First-principles data

In$_3$YSb$_2$Te$_6$ (Cm, no. 8)
functional: PET-OMAD-S (machine-learned potential)
bulk modulus: 28 GPa

cubic spinel MgV$_2$O$_4$, +3% equibiaxial strain in (001), other strain components zero
functional: r²SCAN
remark: not the ground state
mean distance to the nearest neighbour: 2.021 Å
shortest distance from Mg to its first shell of neighbours: 2.014 Å
longest distance from Mg to its first shell of neighbours: 2.014 Å

Fr$_2$NaGaF$_6$ (Fm$\bar{3}$m, no. 225)
functional: HSE
computed smallest direct gap: 7.737 eV

TiRu3C (Pm-3m)
functional: SOGGA
density of states within about 0.2 eV of the Fermi level: 0.262 states/eV per atom
shear modulus (Hill average): 193.8 GPa
Young's modulus (Hill average): 479.1 GPa
elastic constant C11: 637.9 GPa
elastic constant C12: 134.8 GPa
elastic constant C44: 162.7 GPa

Sc$_3$InGa$_2$N$_6$ (Pmmm, no. 47)
functional: PET-MAD-S 1.6 (machine-learned potential)
bulk modulus: 204 GPa

TiNiCo$_4$ (F$\bar{4}$3m, no. 216), in the TiIrCo$_4$ lattice
functional: GGA-PBEsol
remark: doubtful
magnetic moment: 0.9 μB per atom

K$_2$ThSnSeS$_3$ (Pm, no. 6)
functional: r²SCAN
formation energy: -1.6 eV per atom

B$_4$N$_2$PAs (Pmm2, no. 25)
functional: r2SCAN+rVV10
remark: doubtful: the gap is so narrow that the bands may be inverted
electron effective mass: 0.27 electron masses